Calculated properties

| formula | symmetry | theory | result | measured |
|---|---|---|---|---|
| Zr4CN3 | Pmmm | HSE | density of states within about 0.2 eV of the Fermi level 0.263 states/eV per atom; shear modulus (Hill average) 177.2 GPa; Young's modulus (Hill average) 434.6 GPa; Poisson's ratio (Hill average) 0.226; longitudinal speed of sound in a polycrystal 8.357 km/s; transverse speed of sound in a polycrystal 4.972 km/s | - |
| LaBr3 | Cmcm | rVV10 | formation energy -2.34 eV/atom | LaBr3 (P63/m): formation enthalpy -218.7 kcal/mol |